When the Au–In complex (Au$_{Si}$–In$_{Si}$) in c-Si (charge-state-specific ground-state geometry) is calculated with HSE06, the V$_{rel}$ (q = +1, E$_{F}$ = VBM) is 14.3 Å3, the trace of the relaxation volume tensor for q = +1, E$_{F}$ at the CBM is 11.5 Å3, the biaxial strain coefficient of the defect formation energy ((001) plane, tensile positive), lowest value over all orientations, charge state +1, Fermi energy at the valence-band edge is -147 meV/%, the maximum dE_f/dε over defect orientations for biaxial tensile strain in the (001) plane, q = +1, E$_{F}$ at the VBM is -92 meV/%, the dE_f/dε for uniaxial stress ∥ [110] (ε > 0 in tension, q = +1, E$_{F}$ = E$_{VBM}$, min. over orientations) is -129 meV/% and the formation energy change per unit tensile strain under [110] uniaxial stress, highest value over orientations, q = +1, E$_{F}$ at the valence band maximum is -9 meV/%.

We ran HSE06 on S on O's site next to Zr on Hf's site in monoclinic HfO2 (P21/c) (in its lowest form at each charge) (remark: not checked against measurements) and found that its relaxation volume in charge state 0 is 4.5 Å3, its biaxial strain coefficient of the formation energy, (001) plane, tensile strain positive, charge state q = 0 is -291 meV/% and its formation energy change per unit tensile strain under [100] uniaxial stress, defect charge 0 is -14 meV/%.

When the As–vacancy complex (As$_{Si}$–V$_{Si}$) in 4H-SiC (charge-state-specific ground-state geometry) is calculated with r²SCAN (remark: not checked against measurements), the V$_{rel}$ (q = -3, E$_{F}$ = VBM) is 7.2 Å3, the trace of the relaxation volume tensor for q = -3, E$_{F}$ at the CBM is 6.1 Å3, the strain derivative of the defect formation energy, dE_f/dε, for biaxial tension in the (001) plane, q = -3, E$_{F}$ at the VBM is -110 meV/%, the dE_f/dε for uniaxial stress ∥ [100] (ε > 0 in tension, q = -3, E$_{F}$ = E$_{VBM}$, min. over orientations) is -48 meV/% and the formation energy change per unit tensile strain under [100] uniaxial stress, highest value over orientations, q = -3, E$_{F}$ at the valence band maximum is -42 meV/%.

When Mo at an interstitial site in HfSiO$_{4}$ (No. 141) (at the lowest point of the migration energy curve) is calculated with r²SCAN (remark: not checked against measurements), the V$_{rel}$ (q = +2, E$_{F}$ = VBM) is 12.5 Å3 and the trace of the relaxation volume tensor for q = +2, E$_{F}$ at the CBM is 20.5 Å3.